Experiment gives TiC (Fm-3m) a mean surface energy of 1.19 J/m² (polycrystal). A (110) slab of rock-salt TiC (space group Fm-3m) (12.3 Å slab) was studied in WC (remark: doubtful: it includes the strain energy of another functional's geometry), where its surface formation energy equals 4.0 J/m².
Within PBE, a neutral As vacancy (site 2 of 2) in Ga4PAs3 (space group Pmm2) (32-atom cell) (remark: doubtful) is found to have a total spin moment ms of the cell of 0.147 μB and a highest spin moment of any atom of 0.028 μB.
The (10-11) surface of Fe3Ni2 (space group R-3m) (9.9 Å film) was studied in PBE, where its N(E) within ~0.2 eV of EF equals 1.178 states/eV per atom, its spin polarisation in the vicinity of the Fermi level equals -73.45 % and its highest spin moment of any atom equals 2.843 μB.
A (001) slab of monoclinic ZrTiSi4 (space group C2/m) (21.7 Å slab) was studied in r2SCAN, where its E_vac − EF equals 4.3 eV.
A (100) slab of α-LiSiNO (13.0 Å slab) was studied in PBEsol, where its nearest-neighbor distance averaged over all atoms equals 1.701 Å, its film thickness (nucleus to nucleus) equals 11.44 Å and its minimum interatomic distance equals 1.581 Å.
tetragonal ZrV2H4 (space group I41/a) was studied in r2SCAN (remark: doubtful: it includes the strain energy of another functional's geometry), where its formation energy equals -0.4 eV per atom.
Within LDA, cubic Li4Zn4AsP3 (space group P-43m) is found to have a formation energy of -0.6 eV per atom.
triclinic GaAl5P6 (space group P1) was studied in r²SCAN0, where its theoretical largest energy gap near the Fermi level equals 3.352 eV and its theoretical energy separation between the highest filled and lowest empty states equals 3.352 eV.